single Ir adatom at a close-packed step of fcc Co(100)
functional: transition-state theory on RPBE
remark: the same calculation in r2SCAN+rVV10 missed its lab check on barriers; the adatom is metastable, as it's lower once it enters or rearranges the surface
periphery-diffusion hopping rate per path along the foot of the step at 25 °C: 860000 s⁻¹
periphery-diffusion hopping rate per path along the foot of the step at 100 °C: 1.7e+07 s⁻¹
periphery-diffusion hopping rate per path along the foot of the step at 250 °C: 5.2e+08 s⁻¹
periphery-diffusion hopping rate per path along the foot of the step at 400 °C: 3.5e+09 s⁻¹

single Pt adatom at a close-packed step on the Cu(100) surface
functional: transition-state theory on PBEsol with r2SCAN+rVV10's prefactor
remark: the same calculation in r2SCAN+rVV10 missed its lab check on barriers
periphery-diffusion hopping rate per path along the foot of the step at 25 °C: 5700 s⁻¹
periphery-diffusion hopping rate per path along the foot of the step at 100 °C: 320000 s⁻¹
periphery-diffusion hopping rate per path along the foot of the step at 250 °C: 3e+07 s⁻¹
periphery-diffusion hopping rate per path along the foot of the step at 400 °C: 3.8e+08 s⁻¹

single Ir adatom at a B-type step on Ir(111) with Si in every other edge site
functional: transition-state theory on r2SCAN+rVV10
remark: this method missed its lab check on barriers; the adatom is metastable, as it's lower once it enters or rearranges the surface; the added element's arrangement is assumed
periphery-diffusion hopping rate per path along the foot of the step at 25 °C: 5.3e-12 s⁻¹
periphery-diffusion hopping rate per path along the foot of the step at 100 °C: 3.2e-07 s⁻¹
periphery-diffusion hopping rate per path along the foot of the step at 250 °C: 0.088 s⁻¹
periphery-diffusion hopping rate per path along the foot of the step at 400 °C: 92 s⁻¹

single Ni adatom at an A-type step on Ni(111)
functional: transition-state theory on r2SCAN+rVV10 with RPBE's prefactor
remark: this method missed its lab check on barriers
periphery-diffusion hopping rate per path along the foot of the step at 25 °C: 20000 s⁻¹
periphery-diffusion hopping rate per path along the foot of the step at 100 °C: 960000 s⁻¹
periphery-diffusion hopping rate per path along the foot of the step at 250 °C: 7.8e+07 s⁻¹
periphery-diffusion hopping rate per path along the foot of the step at 400 °C: 9e+08 s⁻¹

single ruthenium adatom at the Ta-substituted A step (square microfacet) of Ru(0001), Ta in every third edge site
functional: transition-state theory on RPBE with PBEsol's prefactor
remark: the same calculation in r2SCAN+rVV10 missed its lab check on barriers; the added element's arrangement is assumed
periphery-diffusion hopping rate per path along the foot of the step at 25 °C: 6.4e-06 s⁻¹
periphery-diffusion hopping rate per path along the foot of the step at 100 °C: 0.026 s⁻¹
periphery-diffusion hopping rate per path along the foot of the step at 250 °C: 340 s⁻¹
periphery-diffusion hopping rate per path along the foot of the step at 400 °C: 66000 s⁻¹

single Au adatom at a close-packed step on the Mo(110) surface
functional: transition-state theory on r2SCAN+rVV10
remark: this method missed its lab check on barriers; the slab's magnetism may be an artefact
periphery-diffusion hopping rate per path along the foot of the step at 25 °C: 2.5e+07 s⁻¹
periphery-diffusion hopping rate per path along the foot of the step at 100 °C: 2.2e+08 s⁻¹
periphery-diffusion hopping rate per path along the foot of the step at 250 °C: 2.5e+09 s⁻¹
periphery-diffusion hopping rate per path along the foot of the step at 400 °C: 9.8e+09 s⁻¹

single Rh adatom at a B-type step on Rh(111) with Sn in every other edge site
functional: transition-state theory on RPBE with PBEsol's prefactor
remark: the same calculation in r2SCAN+rVV10 missed its lab check on barriers; the adatom is metastable, as it's lower once it enters or rearranges the surface; the added element's arrangement is assumed
periphery-diffusion hopping rate per path along the foot of the step at 25 °C: 450 s⁻¹
periphery-diffusion hopping rate per path along the foot of the step at 100 °C: 39000 s⁻¹
periphery-diffusion hopping rate per path along the foot of the step at 250 °C: 6.2e+06 s⁻¹
periphery-diffusion hopping rate per path along the foot of the step at 400 °C: 1e+08 s⁻¹